Simulation summary

At the PET-MAD-S 1.6 (machine-learned potential) level, Si2GeSn (P3m1) (+1.6% uniaxial strain along [11-20]) shows a volume of 24.5 Å³/atom.
According to revPBE, Ni3AgCu2In2 (Pmm2, No. 25) has a volume of 14.7 Å³/atom.
At the DFT-PBE level, CuAu-type LiBi shows a volume of 24.0 Å³/atom.
According to revPBE, CaPb2 (P63/mmc, No. 194) has a volume of 34.1 Å³/atom.
According to MACE-MPA-0 (machine-learned potential), AlMoPt2 (Pmm2, No. 25) has a volume of 15.0 Å³/atom.
According to DFT-PBE, BaCaYPO6 (F-43m, No. 216) has a volume of 12.6 Å³/atom.
At the DFT-PBE level, Sc5AlN6 (C2/m, No. 12) shows a volume of 11.1 Å³/atom.
At the MACE-MPA-0 (machine-learned potential) level, Ag2Ca2SbAs (Pmm2, No. 25) shows a volume of 25.0 Å³/atom.
According to DFT (LDA), ZrTi2Zn2Sn2 (Fmmm) (-2% biaxial strain in the (010) plane) has a volume of 16.9 Å³/atom.
According to vdW-DF, TaMo3S8 (Imm2) (+1% uniaxial strain along [001]) has a volume of 20.3 Å³/atom.
At the rev-vdW-DF2 level, SnWTe4 (P-6m2) shows a volume of 28.1 Å³/atom.
According to DFT-PBEsol, HfZr3Si4 (Pm, No. 6) has a volume of 17.2 Å³/atom.